DFT results

With r²SCAN, we obtain for a Zn atom (bonded to 5 O; to 4 O without the defect; 3.59 Å from the defect) at interstitial H (charge -1; as a hydroxyl; nearest metals Zn at 2.4 Å, Ga at 2.5 Å, Ga at 2.6 Å, Zn at 2.7 Å and Ga at 3.0 Å) in a-Ga-Zn-O (cation ratio Ga:Zn = 1:1) (remark: such values missed their lab check; a learned potential made the glass; metals trap two of the electrons; includes a lasting rearrangement of the glass) a zinc-67 quadrupolar coupling C_Q of 29.0 MHz and a η (EFG) of 0.34.

Calculations on a C atom (bonded to 3 H and Si, and to Al of the surface) of intact adsorbed SiMe3(NMe2) on (0001) surface of AlN with three fluorine atoms for every four outermost aluminum atoms (coverage 1.00 × 10¹⁴ cm⁻²) with HSE06 ΔSCF on r²SCAN+rVV10 geometries (remark: its lab check passed, but had no case like this; the slab has an unscreened polarization field; the slab's own field lowers the top's lines by roughly 0.55 eV against the substrate's; a bond of the surface opens) yield a C 1s core ionization energy (relative to the vacuum level of the surface with no adsorbate, calibrated using one experimental peak) of 290.44 eV.

With HSE06 on r²SCAN+rVV10 geometries, we obtain for wurtzite AlN alloyed with Mg and Hf at 16.7% and 16.7% of the cation sites, respectively ((0001) thin film, +3% epitaxial strain, one Al32Mg8Hf8N48 SQS supercell, lowest unconstrained path found for ferroelectric switching of 48 f.u.) a theoretical E_gap (at the transition state) of 2.89 eV.

With r²SCAN+rVV10//rev-vdW-DF2, we obtain for the reaction CCHCCH(O)CH2CH2CC* → CCCH2CH2CH(C)O* + CHC* on Ir(100) (remark: the same calculation in rev-vdW-DF2 missed its lab check) an activation barrier relative to the adsorbed reactant of 1.43 eV.

Calculations on Si at the coincidence interface of Ru(0001) with TiN(001) (one solute atom per 1.01 nm², matched at 16:11 surface cells, rotated by 4.3°, TiN strained by 3.1% and -0.2%) with GGA-PBEsol (remark: the same calculation in r2SCAN missed its lab check; an idealized interface, with no sites tried inside the TiN) yield a solute-induced change in the work of separation per solute atom in the Rice-Wang model, solute on the Ru side after fracture (negative = embrittling) of 0.01 eV.

Calculations on the transition state of the gas-phase silylation NiCl2 + Si2Cl6 → Ni(SiCl3)Cl + SiCl4 (triplet path) with ωB97X-D3(BJ) yield a length of the forming Si–Cl bond of 2.17 Å and a Mayer bond order between the bond-forming Si and Cl atoms of 0.89.

With harmonic transition-state theory on rev-vdW-DF2, we obtain for the reaction Ru(CO)5* → Ru(CO)4* + CO* on Ru(0001) precovered with 10.1 H per nm² (1.59 nm² cell) (remark: this method missed its lab check on clean surfaces' barriers; a ligand is bound by another atom than usual; an adsorbed state may be short-lived; it may split as it lands; the search may have missed a lower arrangement of the layer; may be too fast, as any rise to the separated fragments isn't counted) a log10 of the forward rate constant in s⁻¹ at 200 °C of 11.2, a log10 of the forward rate constant in s⁻¹ at 300 °C of 11.8 and a log10 of the forward rate constant in s⁻¹ at 400 °C of 12.2.

With HSE, we obtain for an aluminum interstitial (Al_i) in hafnium orthosilicate (HfSiO4) (I4_1/amd) (at the global minimum of its migration energy profile) (remark: a rival form or path lies close; not checked against measurements) a V_rel (q = +1, E_F = VBM) of 12.3 Å3 and a relaxation volume at charge +1, Fermi level at the bottom of the conduction band of 16.3 Å3.

Calculations on an iron interstitial (Fe_i) in wurtzite zinc(II) oxide (P6_3mc) (q = +2, S = 4/2, without phonon–carrier scattering, n_def = 1×10²⁰ cm⁻³) with PBEsol (partly with r²SCAN force constants) + T-matrix and Boltzmann transport (remark: the same calculation in r2SCAN missed its lab check on dopants that give free carriers; the defect's scattering is probably a little low; leaves out scattering by the defect's spin or reorientation; sensitive to a small gap between the defect's levels) yield an average phonon-defect scattering rate at 1.5 THz due to force-constant changes only of 18 ns⁻¹, an average phonon-defect scattering rate at 2 THz due to force-constant changes only of 42 ns⁻¹, an average phonon-defect scattering rate at 3 THz due to force-constant changes only of 88 ns⁻¹ and an average phonon-defect scattering rate at 4 THz due to force-constant changes only of 93 ns⁻¹.

Calculations on a magnesium-for-hafnium substitution neighboring a silicon-for-hafnium substitution (Mg_Hf–Si_Hf) in ferroelectric orthorhombic hafnium dioxide (charge -3, spin 1/2, about C1 symmetry, nucleus: O with 1 Si at 1.70 Å and 2 Hf at 2.08 to 2.23 Å, 1.7 Å from the atom with the most spin) with HSE (remark: the electron may be partly the host's own; the sign means little, as η is near 1) yield an eQV_zz/h at the ¹⁷O nucleus of -3.64 MHz and a quadrupole asymmetry parameter of 1.

With B3LYP-D4/C-PCM, we obtain for the earliest first-order saddle point in the aqueous OH⁻ cleavage of the Si-Si linkage of Si(SiH3)(OH)2-SiH3, a cluster representing silicon (6 further explicit waters, etchant at 1 mol/L, associative path; at this point: Si-O forms and 2 H transfers) a Si–Si(leaving group) distance of 2.351 Å, a magnitude of the imaginary vibrational frequency of 550 1/cm, a length of the forming Si–O bond of 2.679 Å and an angle θ between the incipient bond and the bond to the leaving group (LG) of 77 °.

Calculations on ZnO (space group P63mc) doped with 2.6×10²¹ cm⁻³ P (6.25% of the Zn sublattice) (neutral dopant superlattice, lattice fixed at the undoped r2SCAN value, C_s site, without SOC) with TASK on r²SCAN geometries (remark: not checked against measurements; one dopant per cell can't show mixed charge states) yield a number of free electrons per dopant atom of 1.